| Crystal | Space group | System | Method | Remark | ΔE_sub [eV] |
|---|---|---|---|---|---|
| TaNbCN | R3m | W substituting for Nb, 1 in 7 | PBEsol | - | 1.93 |
| GaBP₂ | R3m | point defect Sn_Ga, 1 in 7 | LDA | doubtful: it includes the strain energy of another functional's geometry | 1.77 |
| Cu3Au-type HfIr₃ | - | point defect Ti_Hf, 1 in 8 | PET-OMat-S (machine-learned potential) | - | 0.43 |
| Ge₂As₂Te₅ | P3̄m1 | point defect Bi_Ge, 1 in 8 | RPBE | doubtful: it includes the strain energy of another functional's geometry | 0.38 |
| Mg₇Li | P6̄m2 | point defect Ag_Mg (site 2 of 3), 1 in 21 | SevenNet-0 (machine-learned potential) | - | -0.38 |
| 3C-SiC | F-43m | Sn substituting for Si, 1 in 27 | MS2 | doubtful: it includes the strain energy of another functional's geometry | 2.86 |
| CaGaN | P4/nmm | point defect Mg_Ca, 1 in 8 | PET-OMat-S (machine-learned potential) | - | 1.19 |
| SnSi₄C₂Ge₃ | Cm | point defect P_Ge (site 3 of 3), 1 in 9 | r²SCAN+D3(BJ)-ATM | doubtful: it includes the strain energy of another functional's geometry | -0.19 |
| Ba₂TaSnO₆ | P4/mmm | point defect Sb_Sn, 1 in 4 | PBE | - | 0.89 |
| IrPt7 | Cmmm | Ag substituting for Ir, 1 in 4 | PBEsol | - | -0.16 |
| ordered WS₁.₅Se₀.₅ | P3m1 | vanadium-on-tungsten substitution (next to 6 S), under +1% of biaxial strain in the (0001) plane, 1 in 8 | MACE-MPA-0+D3(BJ) (machine-learned potential) | - | 0.06 |
| wurtzite GaAs | P63mc | Al substituting for Ga, 1 in 24 | LDA | doubtful: it includes the strain energy of another functional's geometry | -0.32 |